formula; case; functional; remark; Br–Ti bond length [angstrom]; height h above the top non-H atom of the adsorbate-free slab [angstrom]
hydroxylated anatase TiO2(001) surface (4.7 terminal OH/nm²); "Br atom (in Br2HOTi; bonded to Ti; one of 2 alike) of the adsorbed product of the step O-TiBr3* + H2O → O-TiBr2(OH)* + HBr (earlier: TiBr4 binds at O-H and loses Br as HBr), coverage 0.78 per nm²"; r2SCAN+rVV10; "the real surface's full reconstruction is left out; the product may have lower forms"; 2.36; 2.2